DFT results

crystal	symmetry	case	functional	remark	result
CuInW₂O₈	C2/c	In on the W site (In(W)), at the defect's most favorable μ limit	r2SCAN with HSE06 band edges	further charges may be stable	defect formation energy of the -3 charge state for EF at the valence band edge 3.61 eV
MgRh₂IrO₆	R3	-	DFT (r2SCAN)	-	Ir-site Vzz 31.7 ×10²¹ V/m²; quadrupole asymmetry parameter for iridium 0.00
AuSn	Fddd	197Au Mössbauer resonance	DFT (r2SCAN)	-	ΔEQ(Au) 1.15 mm/s; Au-site Vzz 10.8 ×10²¹ V/m²; quadrupole asymmetry parameter for gold 0.17
Ti₃FeCo₄	P4/mmm	-	r2SCAN + spin-orbit coupling	-	MAE/V -0.51 MJ/m³; magnetic anisotropy ΔE -0.066 meV per magnetic atom
MnAl₃	I4/mmm	-	r2SCAN + spin-orbit coupling	-	Mn orbital magnetic moment (spin quantization axis along c) 0.017 Bohr magnetons; mL(Mn) with spins along the a direction 0.016 Bohr magnetons
α-ZnMoO₄	-	evaluated at temperature T = 300 K	DFT (r2SCAN)	-	four-phonon scattering as a percentage of all scattering of heat-carrying phonons 9; coherence contribution to lattice thermal conductivity in percent 34
TiNbO₄	I-4m2	-	r2SCAN+U	-	magnitude of e²qQ/h at the Nb site 32.6 MHz; highest Nb NQR frequency 5.43 MHz
ZrSiO₄	I4₁/amd	F-F pair (F(O)–F(O))	DFT (r2SCAN)	F_O–F_O(0) is lower with its parts further apart; the host may rearrange around F_O–F_O(0)	E(2+/0) - E_VBM 4.10 eV
P-6m2 LiPd (0001) covered by P4₂/mnm tantalum dioxide (100)	-	-	r2SCAN+rVV10	the work of separation and contact potential missed their lab checks	V_CPD 0.56 eV
MnCoP	Pnma	-	r2SCAN + spin-orbit coupling	-	MAE/V 0.17 MJ/m³; magnetic anisotropy ΔE 0.035 meV per magnetic atom; anisotropy field 0.39 T; magnetic hardness parameter 0.42; upper limit of the energy product 212 kJ/m³
NbIr₂Cu	I4/mmm	193Ir Mössbauer resonance	DFT (r2SCAN)	-	ΔEQ(Ir) 2.25 mm/s; Ir-site Vzz 14.6 ×10²¹ V/m²; quadrupole asymmetry parameter for iridium 0.00
BaZrO₃	R-3c	vanadium dopant on a Zr site, at the defect's most favorable μ limit	r2SCAN with HSE06 band edges	-	defect formation energy of the +1 charge state for EF at the valence band edge -1.80 eV; defect formation energy of the 0 charge state for EF at the valence band edge 0.76 eV; defect formation energy of the -1 charge state for EF at the valence band edge 3.83 eV; defect formation energy of the -2 charge state for EF at the valence band edge 7.72 eV
BaIr₂GeAs	I4mm	-	DFT (r2SCAN)	-	magnitude of e²qQ/h at the Ir site 189 MHz; highest Ir NQR frequency 94.8 MHz
Mg₄PtSn	C2/c	-	DFT (r2SCAN)	-	Pt-site Vzz -37.7 ×10²¹ V/m²; quadrupole asymmetry parameter for platinum 0.48
delafossite AuAlO₂	R-3m	197Au Mössbauer resonance	DFT (r2SCAN)	-	ΔEQ(Au) -1.36 mm/s; Au-site Vzz -12.8 ×10²¹ V/m²; quadrupole asymmetry parameter for gold 0.00
YMn₄Si₂	P4₂/mnm	-	DFT (r2SCAN)	-	asymptotic Curie temperature -1360 K